Simulation summary

DFT-PBEsol predicts that a 4-atom Mn cluster on θ-TaN(0001), with a full layer of NH in the places of the next N (remark: an idealized termination; the same calculation in r2SCAN+rVV10 missed its lab check; reactions weren't searched for, so a lower one may exist) has an energy of the surface-bond-breaking configuration relative to the lowest-energy intact configuration of -3.46 eV.
r2SCAN+rVV10 predicts that a 3-atom Nb cluster on TiN(111) capped by 1 ML O occupying the N sites of the following layer (remark: an idealized termination; this method missed its lab check; reactions weren't searched for, so a lower one may exist) has an energy of the surface-bond-breaking configuration relative to the lowest-energy intact configuration of -1.54 eV.